Simulation summary

rhombohedral GaAlNP in R3m, rhombohedral, neutral vacant Al site, relative to the pure elements, supercell of 28 atoms by LDA (remark: doubtful: it includes the strain energy of another functional's geometry) → ΔEf 3.79 eV
anatase-type zirconium oxide, neutral vacant Zr site, supercell size: 30 atoms, chemical potential limit: O-rich by PBEsol (remark: doubtful: it includes the strain energy of another functional's geometry) → ΔEf 7.09 eV